Computed values

With r2SCAN+rVV10, we obtain for YPd3(111) with a Li(110) overlayer a work of separation of 2.01 J/m², a shortest distance across of 2.39 Å and a contact potential of -0.906 eV. Calculations on rhombohedral Al2O3(0001) with a NiBr2(0001) overlayer with r2SCAN+rVV10 yield a work of separation of 0.359 J/m², a shortest distance across of 2.83 Å and an interface dipole of -0.556 eV. Calculations on orthorhombic SrGeSe2 (space group Pnma) with an estimate of the branch point (r2SCAN+rVV10) yield a height of the branch point above the valence-band top of 0.06 eV. Calculations on R-3m Ti5Al2C3(0001) on C2/m As2Te3(100) with r2SCAN+rVV10 yield a shortest distance across of 2.56 Å and an interface dipole of 0.0622 eV. With r2SCAN+rVV10 with HSE06 band edges, we obtain for the Al(100)/ML ZrS2 contact (remark: this method failed a lab check: a barrier's change between two contacts, against spectra) an electron barrier of 0.379 eV and a hole barrier of 1.61 eV. With a dielectric-dependent hybrid with spin–orbit coupling, we obtain for the junction between β-AlGaO3 and β-AlIn0.5Ga0.5O3, pseudomorphic on β-Ga2O3(001) (remark: this method failed a lab check: barrier for holes) a hole barrier from the first layer into the second of -0.172 eV. Calculations on amorphous SiO2/HfO2 with an oxide layer of 50% Tc and 50% Ti with DFT-r2SCAN (remark: a learned potential made the glass) yield a threshold shift of -0.186 V, an added thickness of 4.29 Å and an energy per cation from its crystalline oxide of -0.008 eV. With r2SCAN+rVV10 with HSE06 band edges, we obtain for TiGa3(001) on top of AgLaOS(001) (remark: this method failed a lab check: a barrier's change between two metals on one substrate) an electron barrier of 1.63 eV and a hole barrier of 0.762 eV. Calculations on 1L-LaOI/1L-InSe with r2SCAN+rVV10 yield a binding energy of 10.4 meV/Å², a spacing of 3.68 Å and an interface dipole of -0.0651 eV. With r2SCAN+rVV10 with HSE06 band edges, we obtain for Nb(110) on top of YTaO4(010) (remark: this method failed a lab check: a barrier's change between two metals on one substrate) an electron barrier of 1.21 eV and a hole barrier of 4.43 eV. With r2SCAN+rVV10 with HSE06 band edges, we obtain for Pnnm CrB4(100) on P63/mmc SrAgP(10-12) (remark: this method failed a lab check: a barrier's change between two metals on one substrate) an electron barrier of 0.549 eV and a hole barrier of 0.394 eV. With r2SCAN+rVV10, we obtain for Si(111) with an InS(010) overlayer, coincidence cell 2 a shortest distance across of 2.16 Å. With r2SCAN+rVV10, we obtain for Pm-3m NbRh3(100) on I-42d CuAlTe2(001) (remark: this method failed a lab check: work of separation) a work of separation of 2.42 J/m². With r2SCAN+rVV10, we obtain for SnSe2(0001) with a ZrS2(0001) overlayer a work of separation of 0.286 J/m², a shortest distance across of 3.72 Å and an interface dipole of -0.0385 eV. Calculations on the junction between In0.1875Al0.625Ga0.1875As and GaAsP (P content 18.75%), pseudomorphic on GaAs(001) with HSE06 with spin–orbit coupling yield an electron barrier from the first layer into the second of -0.153 eV, a hole barrier from the first layer into the second of -0.218 eV, a calculated first layer's gap of 1.83 eV and a calculated second layer's gap of 1.46 eV. Calculations on ferroelectric orthorhombic HfO2(100) with a LaMg(100) overlayer with r2SCAN+rVV10 yield a shortest distance across of 2.23 Å and an interface dipole of -1.47 eV.